HISS run on Rb2PdF3Br in Amm2, (110) surface, 3.6 Å film (remark: doubtful: the cells may differ in a second way, such as a distortion that only some of them made, so their differences needn't come from the stated change) finished: electron affinity = 1.92 eV